r2SCAN+U shifted to the HSE06 gap predicts that C2CaO6V (space group R-3) has an ordinary refractive index at 589 nm of 1.82 and a c-axis refractive index at 589 nm of 1.60.

DFT-r2SCAN predicts that Tl2CrTi2S6 (space group P-1) has a magnetization M of 0.0 μ_B/atom.

r2SCAN with spin–orbit coupling predicts that Ge3Te2Se (space group Pmmn) has a spin-splitting energy ΔE (VB) of 0.00 meV, a valence-band spin-splitting strength α_v of 0.00 eV Å, a conduction-band spin splitting Δ_c of 0.00 meV and a spin-splitting parameter α of the conduction band of 0.00 eV Å.

r2SCAN+rVV10 gives Ag2Br8RbZr (space group P-1) a volume of 31 Å³ per atom.